## LiLa3 intermetallic in Pm-3m, No. 221, (110) facet
PBE results
surface energy: 0.68 J/m2

## Cu in Fm-3m, (111) surface
r²SCAN results
surface energy: 1.59 J/m2
observed: Cu (Fm-3m): mean surface energy = 1.65 J/m² (solid-vapor)

## YSI in R-3m
HSE06+D3 results
energy of formation: -2.07 eV/atom

## Rb2ThF6 (rubidium thorium fluoride) in Immm, No. 71
r²SCAN results
calculated band gap: 7.44 eV